According to rev-vdW-DF2, Ir(EtCp)(CO)2 adsorbed on Ir(111) precovered with 5.6 CO per nm² (A = 1.61 nm²) has a shortest bond from adsorbate Ir to surface Ir of 2.61 Å, a shortest bond from adsorbate C to surface Ir of 1.97 Å, a longest C-C bond length within the adsorbate of 1.52 Å, a longest Ir-C bond length within the adsorbate of 2.32 Å and a C-O bond length within the adsorbate of 1.19 Å.